formula  symmetry  case  method  remark  result
Sn2HfSiO6  R3  sheet, 4 layers  r²SCAN+rVV10  -  cleaving energy 0.28 J m-2
Ta2S  P4/nmm, No. 129  2D form, 1L nanosheet  r²SCAN+D3(BJ)  -  formation energy from the elements -0.63 eV atom⁻¹
AgNi2GaF8  Cmmm  -  DFT (PBEsol)  -  cell volume per atom 12.1 Å^3/atom
Hf3Co4Si4  Immm, No. 71  -  MACE-MPA-0 (machine-learned potential)  -  bulk modulus K 199 GPa
CaO3  Aea2, No. 41  -  r²SCAN+D4  -  effective mass of electrons 1.39 m_e
LaAgCu  C2/m, No. 12  (110) surface plane, 7.7 Å thick  r²SCAN+SOC  -  D(E) averaged from about 0.2 eV below to about 0.2 eV above EF 0.727 states/eV per atom
anti-Ruddlesden-Popper Na4OI2  -  Te-on-I substitution (Te_I), 1 of 10 replaced  HSE06 hybrid DFT  -  theoretical largest energy gap near the Fermi level 3.240 eV; theoretical ε(lowest unoccupied) − ε(highest occupied) 0.000 eV; total magnetization of the cell 1 Bohr magnetons; largest local spin magnetic moment μ_spin 0.336 Bohr magnetons
Ba2Au  I4/mmm  neutral Ba vacancy, 27-atom cell  r2SCAN meta-GGA  -  avg. 1NN radial relaxation around the defect (+ outward, − inward) -0.041 Å; max. displacement of host atoms 1.002 Å
BeCuGaSe3  Cm, No. 8  (010) surface plane, 5.7 Å thick  r2SCAN meta-GGA  -  theoretical band-gap energy 1.14 eV
MnSbTe  P3m1, No. 156  2D form, 2-layer stack  HSE06 hybrid DFT  -  theoretical band-gap energy 0.00 eV
Ga2SSe2  Cm, No. 8  -  GLLB-SC  -  theoretical min. direct gap 1.694 eV
Sc5HfCu4  P4/mmm, No. 123  Ta-on-Hf substitution (Ta_Hf), 1 of 4 replaced  DFT (PBEsol)  -  ΔE_sub 0.39 eV
Bi2Sb2Se3Te3  C2/m, No. 12  neutral Sb vacancy defect (v_Sb), supercell of 30 atoms  HSE06+D3(BJ)  doubtful: the moment doesn't fit the electron count, so bands are partly filled on this k-mesh  theoretical largest energy gap near the Fermi level 0.312 eV; theoretical ε(lowest unoccupied) − ε(highest occupied) 0.000 eV; total magnetization of the cell 2.5 Bohr magnetons; largest local spin magnetic moment μ_spin 0.236 Bohr magnetons
SnGe4Si  P1, No. 1  -  r2SCAN meta-GGA  -  D(E) averaged from about 0.4 eV below to about 0.4 eV above EF 0.033 states/eV per atom
AlGa5PAs2Sb3  Cm, No. 8  -  MACE-MPA-0 (machine-learned potential)  -  longitudinal wave speed cL in a polycrystal 4.370 km s⁻¹; shear sound speed (polycrystalline) 2.436 km s⁻¹; Debye temperature from elastic wave velocities 272.4 K
ZrTi2C3  I4/mmm, No. 139  N-on-C substitution (N_C) (next to 2 Ti and 4 Zr), 1 of 15 replaced  BEEF-vdW  -  D(E) averaged from about 0.4 eV below to about 0.4 eV above EF 0.180 states/eV per atom